First-principles data

Crystal & Space group & System & Theory & Remark & Result \\
\hline
unmodified (-111) face of monoclinic-phase HfO$_2$ & - & etch step *OH + *OH → *O + H2O(g) (H2O forming from OH and a neighbouring OH; once the site has reacted with 2 HF), 1.31 nm² cell & ωB97M-V//r²SCAN+rVV10 & not checked against measurements; a higher saddle may lie on the way; the initial surface may have a lower form; the reference surface relaxed to a lower form; the saddle covers only a later part of the step & barrier height 1.90 eV \\
non-crystalline InGaZnO$_4$ carrying 6.9 OH per nm² of surface & - & N atom (in C4H13N2OZr; bonded to 2 C and Zr, and to Ga of the surface) of the adsorbed product of the step O-Zr(NMe2)3* + H2O → O-Zr(NMe2)2(OH)* + HNMe2 (earlier: Zr(NMe2)4 binds at O-H and loses NMe2 as HNMe2), coverage 0.86 per nm² & PBEsol ΔSCF on r²SCAN+rVV10 geometries & its lab check passed, but had no case like this; one small patch, and a learned potential made the glass; the surface is metastable, as it has a lower form; the product may have lower forms & binding energy E$_b$ of the nitrogen 1s level with respect to the vacuum level of the surface without adsorbates (calibrated to one measured line) 403.63 eV \\
loss of one H atom from adsorbed CH$_3$C(C)C(CH)CH$_3$ to the Al/Ru-terminated RuAl(110) surface, leaving CH$_3$C(C)C(C)CH$_3$* and H* & - & - & r²SCAN+rVV10//rev-vdW-DF2 & the same calculation in rev-vdW-DF2 missed its lab check; the slab's lower magnetic state isn't used & activation energy (E$_a$) relative to the adsorbed reactant state 0.18 eV \\
amorphous phase of In-Ga-Zn-O with 10:1:1 cation stoichiometry & - & O atom (bonded to 3 In at 2.06 to 2.10 Å), defect-free, quenched sample 7 & LAK on r²SCAN geometries & such values missed their lab check; a learned potential made the glass & C_Q(¹⁷O) 4.22 MHz \\
pristine Mo(100) after an uptake of 10.1 F atoms nm⁻² & - & recoil ejection of F from the surface, kick along the outward normal to the F atom, which has 2 F-Mo bonds to the surface and is outermost, 0.79 nm² cell at 0 K, one trajectory after a recoil of 5.968 eV & r²SCAN molecular dynamics & - & restoring force on the fluorine atom at t = 7.12 fs 2.92 eV/Å; restoring force on the fluorine atom at t = 15.32 fs 2.74 eV/Å; restoring force on the fluorine atom at t = 23.57 fs 2.04 eV/Å; restoring force on the fluorine atom at t = 35.72 fs 0.99 eV/Å; restoring force on the fluorine atom at t = 50.2 fs 0.46 eV/Å; restoring force on the fluorine atom at t = 63.61 fs 0.30 eV/Å \\
a Si vacancy with added 3 H near the interface of SiO2 on the polar faces of 4H-SiC & - & 0.7 Å into the 4H-SiC from interface 1, the Si face, (0001), of 4H-SiC against SiO2 & HISS & one site in one model; the defect moves or rebonds away from this site; includes a wider rearrangement of the stack; the passivant doesn't stay bonded at the defect; its rebonding leaves an atom further out short of a bond; its depth differs with its charge; not checked against measurements & binding energy (positive if bound) relative to 3 free H atoms (Fermi level at the VBM of 4H-SiC) 8.32 eV; binding energy (positive if bound) relative to 3 free H atoms (Fermi level at mid-gap of 4H-SiC) 11.15 eV \\
an extra N atom in amorphous TiN & - & mean over cells, without zero-point energy & PBEsol on rescaled r²SCAN geometries & not checked against measurements; exchange with the host's own atoms wasn't searched, and may be easier; for H in metallic glasses such barriers are mostly above the measured ones; a learned potential made the glass & E$_a$,perm (per atom, vs. N$_2$ gas) 1.06 eV \\
monoclinic HfO$_2$(010) sandwiched between TiN(001) electrodes & - & Ti atom (bonded to 5 N at 2.05 to 2.13 Å and 1 O at 2.14 Å; bonded to the added O; 2.1 Å into the electrode from the electrode's outer plane) at interstitial O (2.3 Å into the electrode from the electrode's outer plane) in a stack & PBEsol ΔSCF on r²SCAN geometries & atoms' shifts narrowly missed their lab check; one small model of the interface; the stack has a lower, rebuilt form; includes a wider rearrangement of the stack; atoms move off their sites & Ti 2p core-level shift relative to the same atom in the defect-free structure 0.09 eV; Ti 2p chemical shift due to initial-state effects, relative to the same atom in the defect-free system 0.15 eV; contribution of final-state screening to the titanium 2p XPS shift compared with the same atom without the defect -0.06 eV \\
Ta3N5 & Cmcm & interstitial Pt & HSE06 & a lower state may be missing; spin-orbit coupling matters here, and is left out; less sure for a partly filled d or f shell; a charge may not be stable; this method missed its lab check & E(4+/2+) - E$_{VBM}$ 0.04 eV; E$_{CBM}$ - E(4+/2+) 2.23 eV \\
the aqueous cleavage of the Si-N bond of Si(OSiH3)(NH2)2-NHSiH3 (a cluster model of silicon oxynitride) by HO2⁻ (keeping its O-O bond) & - & 3 further explicit waters, etchant at 1 mol/L, associative path & LC-ωPBE-D3(BJ)/SMD//B3LYP-D4 & this method missed its lab check; in ωB97M-V/SMD it lies below a neighboring minimum, so is no barrier from that side & Gibbs free energy of the second transition state (H transfer) relative to the separated reactants at 25 °C 41.7 kJ mol⁻¹ \\
cubic ZnS & - & point defect $\mathrm{Ta_{Zn}}$, in the growth that favours it most, with chemical potentials relative to the elements of -0.25 eV for Ta and -0.12 eV for Zn & r²SCAN with HSE06 band edges & not checked against measurements & formation energy with the Fermi level at midgap 2.18 eV \\
tetragonal InAlP$_2$ & P-4m2 & point defect $\mathrm{Ir_{In}}$ & DD-RSH-CAM & - & lowest stable charge state -2 e \\
a-Ru$_{65}$Ta$_{35}$ & - & melt-quenched & PBEsol & a learned potential made the glass & minimum Ta–Ta nearest-neighbour separation 2.68 Å; shortest Ta–Ru distance 2.39 Å; minimum Ru–Ru nearest-neighbour separation 2.34 Å \\
gaseous SnH3(hmds) & - & name: (bis(trimethylsilyl)amido)trihydridotin & B2GP-PLYP-D3(BJ)//ωB97X-D3(BJ) & not checked against measurements & vertical IE 8.55 eV; AIE 7.98 eV; adiabatic electron affinity EA_ad 0.05 eV; vertical detachment energy of the anion 1.83 eV \\
Pd-doped Σ11 (113)[1-10] symmetric tilt grain boundary in fcc Ir & - & one solute atom per 0.86 nm² & RPBE & the same calculation in r2SCAN missed its lab check & segregation energy at the preferred site with respect to the substitutional position in bulk Ir (negative = exothermic) -0.23 eV \\
N replacing O, plus added H, near the interface of an amorphous Al$_2$O$_3$ layer on amorphous In$_3$GaZn$_2$O$_8$ & - & 6.9 Å into the amorphous In3GaZn2O8 from interface 1 & r2SCAN & one site in one model; includes a wider rearrangement of the stack; an unsure charge correction; its depth differs with its charge; not checked against measurements & reaction energy for defect passivation using H$_2$ molecules as source or sink of atoms, Fermi level at the middle of the amorphous In$_3$GaZn$_2$O$_8$ band gap (exothermic negative) -1.78 eV \\
aqueous cleavage of the Ga-O bond of Ga(OH)2(H2O)-OIn(OH)2(H2O) (a cluster model of an oxide of In, Ga, Zn or Sn, such as IGZO or ITO) by oxalic acid & - & 3 further explicit waters, etchant at 1 mol/L, a path on which the metal first binds the new group & r²SCAN-D4/SMD//B3LYP-D4 & this method missed its lab check; includes the metal's uptake of water; the metal may hold too few waters; forms with a further bridge, which can be much lower, were left out & G$_{rel}$ of the reactant complex (RC) at 25 °C, with the infinitely separated reactants set to zero -50.4 kJ mol⁻¹; free energy of the Ga–O bond-forming transition state TS1 relative to the isolated reactants at 25 °C -44.5 kJ mol⁻¹; G(intermediate) − G(separated reactants) at 25 °C (bond intact, new non-aqua ligand on the metal) -80.8 kJ mol⁻¹; ΔG‡(TS2) with respect to the separated reactants for Ga–O bond scission at 25 °C -28.3 kJ mol⁻¹; ΔG$_{PC}$ relative to isolated reactants (T = 25 °C) -46.0 kJ mol⁻¹ \\
chlorine substituting for oxygen in amorphous indium gallium zinc oxide (In:Ga:Zn = 3:2:1) & - & at an O site originally bonded to Ga at 1.88 Å, Ga at 1.89 Å, In at 2.25 Å, In at 2.29 Å, Fermi level at the conduction band minimum, against ½Cl2 and ½O2 & HSE06 (relaxed in HSE06) & a learned potential made the glass; not checked against measurements; one site in one model; includes a lasting rearrangement of the glass & E$_{form}$, charge state +1 2.20 eV \\
XeF$_2$ on hydroxylated wurtzite ZnO(0001) (5.6 bridging OH/nm²) & - & coverage 0.92 per nm², intact & r²SCAN+rVV10 & the slab has an unscreened polarization field; at best metastable, as a reacted form is lower in r2SCAN+rVV10 & shortest nonbonded Xe···Zn distance between adsorbate Xe and surface Zn 3.68 Å; largest Xe-F bond length change upon adsorption 0.017 Å \\
4H-SiC & - & nearest-neighbor $\mathrm{F_{C}}$–$\mathrm{Al_{Si}}$ pair, 4H polytype, charge 0, on the C site with 4 Si at 1.89 Å and the Si site with 4 C at 1.89 to 1.90 Å, atom: C with 3 Si at 1.85 to 1.86 Å and 1 Al at 1.93 Å, 1.9 Å from the defect & HSE06 ΔSCF on r²SCAN geometries & such values missed their lab check & C 1s binding energy shift with respect to the corresponding site in the pristine bulk -0.63 eV; C 1s core-level binding energy shift relative to the average over C sites in the perfect crystal -0.60 eV \\
HfSSe(S-Hf-Se)/SnS$_2$, halfway between AbC AbC and AbC BcA, HfSSe on top and its atoms listed from the bottom & - & sites lettered from the bottom, anions in capitals, strained to a common lattice & LDA & not checked against measurements & ΔE relative to AbC AbC stacking 26.00 meV per unit cell; d$_{int}$ (distance between the layers' facing atomic planes) 2.970 Å; potential step (top vacuum minus bottom vacuum) 1.6 mV \\
amorphous phase of In-Ga-Zn-O with 1:3:6 cation stoichiometry & - & O atom (neighbours Ga at 1.81 Å (which has 4 O), Zn at 1.96 Å (5 O), In at 2.11 Å (6 O)), defect-free, quenched sample 6, 1 eV broadening, energy scale calibrated to ZnO's measured peak & r²SCAN with half a core hole & such values missed their lab check; a learned potential made the glass & O K-edge onset energy (σ = 0.25 Mb) 532.11 eV; normalized first moment of the O K-edge XAS spectrum over 528–548 eV 538.72 eV; oxygen K-edge absorption peak energy (1st of 3 peaks) 536.2 eV; E$_{peak}$ (O K-edge XAS, 2nd of 3 peaks) 539.4 eV; E$_{peak}$ (O K-edge absorption, peak 3 of 3) 544.5 eV \\
sublimation Ti2(hmds)2(C3H9NSi)2(NMe2)2(s) → Ti2(hmds)2(C3H9NSi)2(NMe2)2(g) (C3H9NSi has SMILES C[Si](C)(C)[N-2]) & - & molecular crystal, space group C2/c, 2 formula units per primitive cell & PBE0-D4//rev-vdW-DF2 & the same calculation in rev-vdW-DF2 missed its lab check on differences between like compounds & sublimation energy at 0 K without ZPE 145.7 kJ mol⁻¹; molar enthalpy of sublimation at T = 298 K, taken as the electronic sublimation energy minus 2RT 140.8 kJ mol⁻¹; dispersion component (D4) of the static energy of sublimation 175.7 kJ mol⁻¹ \\
single Ni adatom on Cu(110) with both in-plane lattice constants reduced by 1.5% & - & - & RPBE & the same calculation in r2SCAN+rVV10 missed its lab check on metal adatoms & adatom binding energy relative to the free atom (negative = bound) -3.297 eV \\
HfZrO$_4$ & Pc & nearest-neighbor $\mathrm{N_{O}}$–$\mathrm{La_{Zr}}$ pair, polar orthorhombic phase, Hf and Zr in alternate (001) planes, charge +1, spin 1/2, on the O site with 2 Hf and 2 Zr at a mean 2.19 Å, about C1 symmetry, nucleus: O with 2 Zr at 2.01 to 2.24 Å and 1 Hf at 2.10 Å, 2.63 Å from the atom with the most spin & r²SCAN on HSE06 geometries & - & oxygen-17 quadrupole coupling constant (QCC) 1.53 MHz; ∫(ρ↑ − ρ↓) dV over the atom's Voronoi cell 0.030 electrons \\
free-standing ZrO$_2$ slab (parent phase: monoclinic P21/c, orientation: (001), cation layers: 6) & - & 2×1 cell, bare, doped with 1 N for O and 1 F for O per 54 Å² cell, dopants in the second cation layer & PBEsol on r²SCAN+rVV10 geometries & the same calculation in r2SCAN+rVV10 missed its lab check & segregation energy relative to the middle of the film (negative if favorable) -0.056 eV per N \\
interstitial H in amorphous Sn-Zn oxide (Sn:Zn = 1:2) & - & mean over sites & HSE06 (relaxed in HSE06) & a learned potential made the glass; not checked against measurements; only 6 of 18 sites gave a value; in r2SCAN it would probably ionise first at some sites & easiest single-hop barrier for conversion of metal-bound hydrogen to hydroxyl, charge state -1 0.86 eV \\
zinc-blende-type AlN alloyed with Sb at a cation fraction of 4.17% & - & stress-free, one quasi-random Al46Sb2N48 cell & r2SCAN & not checked against measurements & cell parameter a 4.400 Å \\
Ge-for-Hf substitution in a metal-insulator-metal structure of monoclinic HfO$_2$(010) with Mo(110) contacts and 5.6 nm⁻² of excess O & - & 2.8 Å from the electrode's outer plane at interface 1, at a site bonded to 7 O, 9.4×10¹³ per cm² & r2SCAN & one site in one model; includes another atom's leaving its site; another form of the defect shifts it differently; only its sign was checked against measurements & ΔΦ$_e$, positive for increasing effective work function 0.37 eV \\
GaAs & - & nearest-neighbor $\mathrm{V_{As}}$–$\mathrm{Zn_{Ga}}$ pair, charge -1, spin 1/2, about Cs symmetry, nucleus: Zn with 3 As at 2.39 to 2.40 Å, part of the defect, 4.12 Å from the atom with the most spin & HSE06 & this charge is never the stable one; the isotropic part lacks core polarization & isotropic hyperfine coupling constant of ⁶⁷Zn -0.63 MHz; axial component (A∥ − A$_{iso}$)/2 of the ⁶⁷Zn hyperfine tensor 0.06 MHz \\
hydroxylated rutile SnO2(110), with 4.7 terminal OH and 4.7 bridging OH per nm² & - & C atom (in CH3O3S; bonded to 3 H and S) of the adsorbed product of the step OH* + MeSO3H → O3SMe* + H2O, coverage 0.78 per nm² & PBEsol ΔSCF on r²SCAN+rVV10 geometries & its lab check passed, but had no case like this; the product may have lower forms & binding energy E$_b$ of the carbon 1s level with respect to the vacuum level of the surface without adsorbates (calibrated to one measured line) 290.55 eV \\
one B atom filling a single Ti vacancy 0.8 Å beneath the Si/Ti-terminated (210) facet of TiSi & - & axes b < c < a, B relaxes off the site & BEEF-vdW on rescaled rev-vdW-DF2 geometries & the same calculation in rev-vdW-DF2 missed its lab check on pure metals & E$_{subst}$ for B replacing Ti, with μ(B) = E(BH$_3$, gas) − (3/2)E(H$_2$, gas) and μ(Ti) = E(solid Ti) per atom 2.23 eV; segregation energy E$_{seg}$ with respect to the same type of site at a depth of 5.1 Å (negative if this site is favoured) -0.71 eV \\